Simulation summary

Task: estimate the PET-OMat-S (machine-learned potential) result for Zr2MoGe2Si4 (C2) (at 6 GPa).
Answer: volume 15 Å³ per atom

Task: estimate the r2SCAN+rVV10 result for C7F5N (Pc).
Answer: formation energy -0.5 eV per atom

Task: estimate the r²SCAN result for Fe5Sn (P-3m1).
Answer: calculated band gap 0.0 eV

Task: estimate the r²SCAN result for Ca2TiSnO6 (Fm-3m).
Answer: density 4.668 g/cm³, mean distance to the nearest neighbour 2.106 Å, lattice constant a 7.871 Å and mean distance from the Ca site to its 12 nearest neighbours 2.783 Å

Q: What does r²SCAN give for BaAl2Hf2O8 (P-3) (on the lattice of BaAl2Ti2O8)?
A: The mean distance to the nearest neighbour is 1.826 Å and the mean distance from the Hf site to its 4 nearest neighbours is 1.927 Å.

Q: What does rVV10 give for Ta4MoSe10 (R3m)?
A: The volume is 23 Å³ per atom.

Q: What does HSE06+D3 give for GeIF3 (Cmc21) (at 3 GPa)?
A: The calculated band gap is 4.0 eV.

Q: What does spline MEAM (force field) give for Si (Ia-3) (+3% uniaxial strain along [110])?
A: The energy relative to the unstrained cell is 8.098 meV/atom and the uniaxial stress, positive in tension is 4.482 GPa.